First-principles data

hexagonal vanadium(III) nitride (P-6m2), vacancy-mediated Ir diffusion, substitutional on the V site, paired with a V vacancy, chemical potentials limited by the elemental phases or spontaneous vacancy formation, competing compounds neglected | optB86b-vdW on r2SCAN geometries (remark: the same calculation in r2SCAN missed its lab check; diffusion in real samples may be far faster) | activation energy of diffusion with equilibrium vacancies (V-rich): 6.97 eV | activation energy of diffusion with equilibrium vacancies (N-rich): 4.23 eV
Mo3Al (Pm-3n), Pd migration by the vacancy mechanism, on Mo's site, paired with a vacancy of Mo, rich limits set by the pure elements or spontaneous vacancies, ignoring other compounds | PBEsol on r2SCAN geometries (remark: the same calculation in r2SCAN missed its lab check; an upper bound; diffusion in real samples may be far faster) | activation energy of diffusion with equilibrium vacancies (Mo-rich): 5.77 eV | activation energy of diffusion with equilibrium vacancies (Al-rich): 5.45 eV
cubic wolfram (Pm-3n), vacancy-mediated Pt diffusion, on the W sublattice, in a pair with one W vacancy | PBEsol on r2SCAN geometries (remark: the same calculation in r2SCAN missed its lab check on differences between solutes) | activation energy of diffusion with equilibrium vacancies: 6.88 eV | activation energy of diffusion at a fixed vacancy concentration: 3.12 eV
cubic rhodium aluminide (Pm-3m), vacancy-mediated Si diffusion, Si_Rh + V_Rh start, lowest-energy pair with Si on the Al site, rich limits from the elemental phases or spontaneous vacancy formation, competing phases ignored | PBEsol on r2SCAN geometries (remark: the same calculation in r2SCAN missed its lab check; an upper bound; diffusion in real samples may be far faster) | activation energy of diffusion with equilibrium vacancies (Rh-rich): 4.71 eV | activation energy of diffusion with equilibrium vacancies (Al-rich): 2.77 eV